Simulation summary

r2SCAN+D3(BJ) gives Br substituting for Te in Hf3S3Se2Te (P3m1) (1 in 4) an a of 3.708 Å, a unit-cell edge length c of 18.44 Å, a mean dopant-site bond length (CN = 3) of 2.766 Å and a relative change in mean atomic volume of -0.884 %.

HSE gives Zn substituting for Mo (site 2 of 2) in β-MgMoO4 (C2/m) (1 in 4) an a of 10.06 Å, a lattice parameter b of 9.616 Å, a unit-cell edge length c of 7.025 Å, a mean dopant-site bond length (CN = 4) of 1.953 Å and a relative change in mean atomic volume of 0.950 %.

GGA-PBEsol predicts that a film, in (101) orientation, of Ra2TeH2 (about 8 Å thick (on the ordered crystal's own axes)) has an a of 4.447 Å, a lattice parameter b of 14.84 Å and a thickness t measured between outermost atomic centres of 6.873 Å.

r²SCAN gives SrY2Te4 (Cmcm, no. 63) an a of 4.429 Å, a lattice parameter b of 14.47 Å and a unit-cell edge length c of 15.20 Å.

r²SCAN predicts that the point defect S_N (site 1 of 4) in InAl2N2As (Cm, no. 8) (1 in 12) has an a of 13.19 Å, a lattice parameter b of 3.579 Å, a unit-cell edge length c of 8.593 Å, a mean dopant-site bond length (CN = 3) of 2.405 Å and a relative change in mean atomic volume of 4.293 %.

r²SCAN gives the point defect S_N (site 3 of 7) in Y2Sc3In2N7 (R3m, no. 160) (1 in 21) an a of 3.338 Å, a unit-cell edge length c of 56.30 Å, a mean dopant-site bond length (CN = 6) of 2.556 Å and a relative change in mean atomic volume of 2.257 %.

GGA-PBEsol gives InSn3 (P-6m2, no. 187) an a of 3.280 Å, a unit-cell edge length c of 11.22 Å, a density of 7.478 g cm⁻³, a ⟨dNN⟩ of 3.280 Å and a separation of the closest pair of atoms of 3.280 Å.

r²SCAN gives Mg2Au4CuSn (R-3m, no. 166) an a of 4.579 Å and a unit-cell edge length c of 23.21 Å.

r2SCAN+D3(BJ) predicts that In7GaTe4Se4 (Pm) has an a of 7.168 Å, a lattice parameter b of 4.142 Å, a unit-cell edge length c of 17.32 Å and a β (conventional cell) of 90.28 degrees.

r²SCAN predicts that La2Pd3AuGa4 (P-4m2, no. 115) has an a of 4.456 Å and a unit-cell edge length c of 10.04 Å.

GGA-PBEsol predicts that Cd substituting for Ga in UGa3 (Pm-3m) (1 in 24) has an a of 4.214 Å, a mean dopant-site bond length (CN = 12) of 3.011 Å and a relative change in mean atomic volume of 1.121 %.

r²SCAN gives the point defect Si_Ga in KGaSb4 (Pnma, no. 62) (1 in 8) an a of 10.44 Å, a lattice parameter b of 4.292 Å, a unit-cell edge length c of 17.89 Å, a mean dopant-site bond length (CN = 4) of 2.615 Å and a relative change in mean atomic volume of -0.147 %.

r²SCAN gives the point defect Al_Si (next to 6 Sc and 3 Zr) in ScZrSi (P31m, no. 157) (1 in 18) an a of 7.375 Å, a unit-cell edge length c of 3.769 Å, a mean dopant-site bond length (CN = 9) of 2.832 Å and a relative change in mean atomic volume of 0.478 %.

r²SCAN gives the point defect Ga_B in CaB2SiO6 (R-3, no. 148) (12.5% Ga) an a of 4.667 Å, a unit-cell edge length c of 15.45 Å, a mean dopant-site bond length (CN = 3) of 1.807 Å and a relative change in mean atomic volume of 2.779 %.

r²SCAN gives Nb substituting for Ta (site 1 of 2) in Ta3AlB8 (P6/mmm) (1 in 12) an a of 3.044 Å, a unit-cell edge length c of 13.48 Å, a mean dopant-site bond length (CN = 12) of 2.432 Å and a relative change in mean atomic volume of 0.072 %.

r²SCAN gives the point defect Sn_As in InGa3P2As2 (Amm2, no. 38) (1 in 8) an a of 4.001 Å, a lattice parameter b of 8.034 Å, a unit-cell edge length c of 11.55 Å, a mean dopant-site bond length (CN = 4) of 2.617 Å and a relative change in mean atomic volume of 1.567 %.